Computed values

Compound  Space group  Case  Theory  Remark  Result  measured
ordered W₀.₃₇₅Mo₀.₆₂₅N  P-6m2  at p = 20 GPa  GGA-PBEsol  -  volume 9.5 Å³/atom  -
RhCo  P-6m2  +2.4% biaxial strain in the (10-10) plane, other dimensions held  rSCAN  -  net moment 1.38 μB/atom  -
ordered Sn₀.₆₂₅Si₀.₃₇₅  P-43m  -  PBE0  -  theoretical band gap 1.05 eV  -
CuPt-ordered InAs₀.₅Sb₀.₅  -  -  PET-OMat-S (machine-learned potential)  -  volume 33.1 Å³/atom  -
InBSeF₄  F-43m  -  GGA-PBEsol  -  volume 13.4 Å³/atom  -
α-dititanium trioxide  -  (10-10) biaxial strain, ε_∥ = +1%, ε_⊥ = 0  GGA-PBEsol  -  theoretical band gap 0.00 eV  unstrained Ti2O3 (corundum, R-3c): band gap 0.2 eV (298 K)
ordered TiS₀.₅SeTe₀.₅  P3m1  -  PBE+D3(BJ)  -  density of states within about 0.4 eV of the Fermi level 0.603 states/eV per atom  -
Bi2Sn2O7  Fd-3m  on the lattice of Bi2Ru2O7  DFT-LDA  -  mean electron mass 0.38 m_e  -
ordered WGe₀.₅Si₁.₅  P2/m  +3.38% shear, axes [001] and [010]  r²SCAN  -  density of states within about 0.4 eV of the Fermi level 0.131 states/eV per atom; energy relative to the unstrained cell 8.390 meV/atom; shear stress 5.663 GPa  -
CaCu5-type Co₅La  P6/mmm  (0001) biaxial strain, ε_∥ = +2%, ε_⊥ = 0  GGA-PBEsol  -  mean distance to the nearest neighbour 2.522 Å; shortest distance from La to its first shell of neighbours 2.911 Å; longest distance from La to its first shell of neighbours 3.195 Å  -
ordered MoS₀.₅Se₁.₅  Pmn2₁  (001) biaxial strain, ε_∥ = -2.4%, ε_⊥ = 0  r²SCAN+D3(BJ)  -  mean distance to the nearest neighbour 2.446 Å; shortest distance from S to its first shell of neighbours 2.384 Å; longest distance from S to its first shell of neighbours 2.389 Å  -
Sn₂PbCaO₆  P4/mmm  at the lattice parameters of CaPbTi₂O₆  GGA-PBEsol  -  mean distance to the nearest neighbour 2.094 Å; mean distance from the Sn site to its 6 nearest neighbours 1.942 Å  -
HgMg₆Te₇  R3m  at the lattice parameters of Cd₆HgTe₇  GGA-PBE  -  mean distance to the nearest neighbour 2.864 Å; mean distance from the Mg site to its 4 nearest neighbours 2.863 Å  -
Cs₄SeS₄  P-43m  +4.5% biaxial strain parallel to (111)  GGA-PBEsol  without LO-TO splitting  top optical phonon 275 cm-1  -
Mn2AlP2  Cmmm  -  DFT-LDA  -  net moment 0.65 μB/atom  -
Nb2TiVSi4  Pmm2  -1.2% uniaxial strain along [100]  GGA-PBEsol  -  theoretical band gap 0.00 eV  -
Ag₂I₃  R-3c  -  PET-MAD-S 1.6 (machine-learned potential)  -  lowest optical phonon at the zone centre (negative if imaginary) 35.03 cm⁻¹  -
BAl3N4  Pm  -  GGA-PBE  -  volume 9.4 Å³/atom  -
YSc2InN4  I-4m2  +1.5% biaxial strain in the (001) plane  HSEsol  -  theoretical band gap 1.79 eV  -
RuMgSb₂  R3m  -  DFT-LDA  -  energy of formation 0.38 eV/atom  -
CuFeV4O12  C2  -  PBE+U  -  net moment 0.28 μB/atom  -
rutile tin(IV) oxide  -  -1.6% biaxial strain parallel to (001)  MACE-MPA-0 (machine-learned potential)  -  lowest optical phonon at the zone centre (negative if imaginary) 96.46 cm⁻¹  -
ordered Mo₀.₅W₀.₅S₂  P-6m2  at p = 1 GPa  PBE+D3(BJ)  -  lattice constant a 3.142 Å; lattice constant c 11.95 Å; density 6.632 g/cm³; mean distance to the nearest neighbour 2.400 Å  -
Fe₃Y  R-3m  +2% biaxial strain parallel to (0001)  PET-OMat-S (machine-learned potential)  -  volume 15.5 Å³/atom  -
GaIn₂BiS₆  R3  -  SevenNet-0 (machine-learned potential)  -  elastic constant C44 14.02 GPa  -
4H-SnS2  P63mc  -  r²SCAN+D3(BJ)  doubtful: it includes the strain energy of another functional's geometry  energy relative to the Fd-3m structure 0.11 meV/atom  -
Ge5Si11  Pm  -  GLLB-SC  -  hole mass (harmonic mean over directions) 0.182 m_e  -
NiPt₄Mo₂Si₅  Pm  -1% [001] uniaxial strain  r²SCAN  -  theoretical band gap 0.00 eV  -
AuCsO₂  Cmcm  -  GGA-PBEsol  -  theoretical band gap 1.60 eV  -
ordered NiGe₀.₅Si₀.₅  Pmc2₁  +1% biaxial strain parallel to (010)  GGA-PBEsol  -  density of states within about 0.2 eV of the Fermi level 0.269 states/eV per atom; energy relative to the unstrained cell 1.997 meV/atom; mean in-plane stress, positive in tension 2.518 GPa  -
CoMnF₄  Cmm2  -1.6% [010] uniaxial strain  GGA-PBE  -  lattice constant a 6.823 Å; lattice constant b 6.726 Å; lattice constant c 3.301 Å; density 4.163 g/cm³; mean distance to the nearest neighbour 2.055 Å; shortest distance from Mn to its first shell of neighbours 2.086 Å  -
BiFeZn₂O₆  Cmc2₁  -  r²SCAN  -  largest spin moment on one atom 3.930 μB  -